* trigonal InSiS3 [P-31m]: r2SCAN+D3(BJ) volume per atom 21.7 Å³/atom
* monoclinic InSnI3 [C2/m]: HSE06 volume per atom 43.8 Å³/atom
* Ni2CuAl [Pmmm]: GGA-PBEsol volume per atom 11.2 Å³/atom
* orthorhombic plutonium(III) iodide (PuI3) [Cmcm]: rVV10 volume per atom 37.7 Å³/atom
* orthorhombic Ca4BiTe2Br [Cccm]: WC volume per atom 31.2 Å³/atom
* hexagonal Y3PdZn3Ge2 [P-62m]: r²SCAN volume per atom 19.6 Å³/atom
* tetragonal MgAg2GeO4 [I-4]: SevenNet-0 (machine-learned potential) volume per atom 14.3 Å³/atom
* tetragonal Y2InGaAl4 [P4/mmm]: HSE06 volume per atom 20.1 Å³/atom